Q: What does PBEsol give for the band of the Si-O stretch of OH bonded to Hf and Si (one mode per cell) at the reacting site before the step O-HfCl3* + glycol → O-HfCl2(OCH2CH2OH)* + HCl (earlier: HfCl4 binds at O-H and loses Cl as HCl) on α-cristobalite SiO2(101) with 4.9 single silanols per nm² (1.6 nm² cell) (remark: not checked against measurements; less sure, as it couples to atoms that were held; rough, from few k-points)?
A: The total in-plane IR intensity per cell (both components added) is 430 km/mol.